crystal; system; method; remark; result
CH adlayer/MoSi₂(101̄1) (hexagonal phase, Si-terminated); surface cell area 1.07 nm²; rev-vdW-DF2; not checked against measurements; "mean formation energy per adsorbate (0.9 per nm², against CH4(g) and H2(g)) 0.97 eV; mean formation energy per adsorbate (3.7 per nm², against CH4(g) and H2(g)) 1.02 eV; mean formation energy per adsorbate (5.6 per nm², against CH4(g) and H2(g)) 1.10 eV"
an adlayer of CN on Al/Sc-terminated Al3Sc(111); 1.16 nm² cell; RPBE//rev-vdW-DF2; "not checked against measurements; lies above a mixture of thinner and denser layers in rev-vdW-DF2"; mean formation energy per adsorbate (3.4 per nm², against CH4(g), NH3(g) and H2(g)) 2.72 eV
layer of adsorbed CH₃O on silicon-terminated TaSi₂ (101̄2); surface cell area 1.53 nm²; RPBE//rev-vdW-DF2; "not checked against measurements; the surface itself rearranges; lies above a mixture of thinner and denser layers in rev-vdW-DF2"; mean formation energy per adsorbate (7.9 per nm², against CH4(g), H2O(g) and H2(g)) 1.02 eV
atomic C adlayer on the Ni/Si-terminated NiSi(010) surface (b < a < c); surface cell area 1.16 nm²; r²SCAN+rVV10//rev-vdW-DF2; not checked against measurements; "mean formation energy per adsorbate (0.9 per nm², against CH4(g) and H2(g)) 1.84 eV; mean formation energy per adsorbate (3.5 per nm², against CH4(g) and H2(g)) 1.87 eV; mean formation energy per adsorbate (5.2 per nm², against CH4(g) and H2(g)) 2.13 eV; mean formation energy per adsorbate (6.9 per nm², against CH4(g) and H2(g)) 2.25 eV"
CH₃O-covered Ru(0001); surface cell area 1.02 nm²; RPBE//rev-vdW-DF2; -; "mean formation energy per adsorbate (1.0 per nm², against CH4(g), H2O(g) and H2(g)) 1.18 eV; mean formation energy per adsorbate (2.0 per nm², against CH4(g), H2O(g) and H2(g)) 1.19 eV; mean formation energy per adsorbate (3.9 per nm², against CH4(g), H2O(g) and H2(g)) 1.30 eV; mean formation energy per adsorbate (5.9 per nm², against CH4(g), H2O(g) and H2(g)) 1.42 eV; mean formation energy per adsorbate (6.9 per nm², against CH4(g), H2O(g) and H2(g)) 1.45 eV; mean formation energy per adsorbate (7.9 per nm², against CH4(g), H2O(g) and H2(g)) 1.56 eV"
adlayer of Cp on N-terminated ε-TaN(10-11); surface cell area 1.12 nm²; RPBE//rev-vdW-DF2; not checked against measurements; "mean formation energy per adsorbate (0.9 per nm², against CH4(g) and H2(g)) 5.63 eV; mean formation energy per adsorbate (1.8 per nm², against CH4(g) and H2(g)) 5.64 eV; mean formation energy per adsorbate (3.6 per nm², against CH4(g) and H2(g)) 6.00 eV"
adsorbed CHC on the Hf/N-terminated (100) surface of HfN; surface cell area 1.03 nm²; rev-vdW-DF2; "not checked against measurements; the surface itself rearranges; at best metastable in rev-vdW-DF2; the program warned about an electronic state"; mean formation energy per adsorbate (11.7 per nm², against CH4(g) and H2(g)) 3.93 eV
SiF-covered Mo(111); surface cell area 1.2 nm²; r²SCAN+rVV10//rev-vdW-DF2; a forced packing, past saturation; mean formation energy per adsorbate (13.3 per nm², against HF(g), SiH4(g) and H2(g)) -2.34 eV
SiH₃ adlayer on Si-terminated C54-TiSi₂(111); surface cell area 1.36 nm²; rev-vdW-DF2; "not checked against measurements; the surface itself rearranges; lies above a mixture of thinner and denser layers in rev-vdW-DF2"; mean formation energy per adsorbate (7.3 per nm², against SiH4(g) and H2(g)) -0.29 eV
an adlayer of CN on Rh(211); 1.07 nm² cell; optB88-vdW//rev-vdW-DF2; -; "mean formation energy per adsorbate (0.9 per nm², against CH4(g), NH3(g) and H2(g)) 1.23 eV; mean formation energy per adsorbate (2.8 per nm², against CH4(g), NH3(g) and H2(g)) 1.26 eV; mean formation energy per adsorbate (3.7 per nm², against CH4(g), NH3(g) and H2(g)) 1.48 eV; mean formation energy per adsorbate (5.6 per nm², against CH4(g), NH3(g) and H2(g)) 1.79 eV; mean formation energy per adsorbate (7.5 per nm², against CH4(g), NH3(g) and H2(g)) 2.00 eV; mean formation energy per adsorbate (8.4 per nm², against CH4(g), NH3(g) and H2(g)) 2.12 eV"
adsorbed NH₂ on the N/Ti-terminated (100) surface of TiN; surface cell area 1.07 nm²; rev-vdW-DF2; "not checked against measurements; the surface itself rearranges; at best metastable in rev-vdW-DF2; a forced packing, past saturation"; mean formation energy per adsorbate (13.0 per nm², against NH3(g) and H2(g)) 0.15 eV
adlayer of atomic N on Mo/N-terminated β-Mo2N(001); surface cell area 1.08 nm²; RPBE//rev-vdW-DF2; "not checked against measurements; the surface itself rearranges; a forced packing, past saturation"; mean formation energy per adsorbate (17.6 per nm², against N2(g)) 0.25 eV
CH₃O adsorbed on IrSi(011) with Si termination (axes b < a < c); surface cell area 1.57 nm²; optB88-vdW//rev-vdW-DF2; "not checked against measurements; the surface itself rearranges; at best metastable in rev-vdW-DF2; may be far too high, as forms that rebuild the surface were set aside"; mean formation energy per adsorbate (10.8 per nm², against CH4(g), H2O(g) and H2(g)) 0.51 eV
adsorbed atomic silicon on Si/Ti-terminated Ti₅Si₃(0001); surface cell area 1.44 nm²; r²SCAN+rVV10//rev-vdW-DF2; "not checked against measurements; lies above a mixture of thinner and denser layers in rev-vdW-DF2; run without spin, with rev-vdW-DF2's change with spin added; the program warned about an electronic state"; "mean formation energy per adsorbate (8.3 per nm², against SiH4(g) and H2(g)) -0.25 eV; mean formation energy per adsorbate (10.4 per nm², against SiH4(g) and H2(g)) -0.24 eV; mean formation energy per adsorbate (12.5 per nm², against SiH4(g) and H2(g)) -0.23 eV"
an adlayer of Cp on Ni-terminated δ-Ni2Si(100) (axes b < a < c); 1.05 nm² cell; rev-vdW-DF2; not checked against measurements; "mean formation energy per adsorbate (1.0 per nm², against CH4(g) and H2(g)) 4.49 eV; mean formation energy per adsorbate (1.9 per nm², against CH4(g) and H2(g)) 4.52 eV; mean formation energy per adsorbate (2.9 per nm², against CH4(g) and H2(g)) 5.01 eV; mean formation energy per adsorbate (3.8 per nm², against CH4(g) and H2(g)) 5.24 eV"
layer of adsorbed CH₃O on aluminum-terminated Al₃Ti (110); surface cell area 1.4 nm²; RPBE//rev-vdW-DF2; "not checked against measurements; the surface itself rearranges"; "mean formation energy per adsorbate (8.6 per nm², against CH4(g), H2O(g) and H2(g)) 0.63 eV; mean formation energy per adsorbate (10.0 per nm², against CH4(g), H2O(g) and H2(g)) 0.73 eV"